Computed values

Task: estimate the r2SCAN result for MgCoZn [Imma].
Answer: cobalt 3d density of states at the Fermi energy per eV per cobalt atom 0.48 and zinc 3d density of states at the Fermi energy per eV per zinc atom 0.010

Q: What does r2SCAN+rVV10 give for rhombohedral Sb2Se2S [#166]?
A: The rigidity modulus is 22.6 GPa, the elastic modulus is 56.2 GPa, the Poisson ratio (ν) is 0.24, the crystal density is 5.50 g cm⁻³, the bulk modulus is 32.2 GPa and the A^U is 1.7.

Task: estimate the r2SCAN result for hexagonal Sc8CoZn3 [#186].
Answer: number of 3d electrons per scandium atom in filled states 2.0, DOS-weighted average of E − E_F over occupied Sc 3d states -1.13 eV, number of 3d electrons per cobalt atom in filled states 8.0, DOS-weighted average of E − E_F over occupied Co 3d states -1.69 eV, number of 3d electrons per zinc atom in filled states 9.9 and DOS-weighted average of E − E_F over occupied Zn 3d states -7.00 eV

Task: estimate the r2SCAN result for CoRh5S8 [F-43m].
Answer: number of 3d electrons per cobalt atom in filled states 7.5, occupied Co 3d band center relative to the valence band maximum -2.60 eV, number of 4d electrons per rhodium atom in filled states 7.9, occupied Rh 4d band center relative to the valence band maximum -3.00 eV, number of 3p electrons per sulfur atom in filled states 4.4 and occupied S 3p band center relative to the valence band maximum -4.40 eV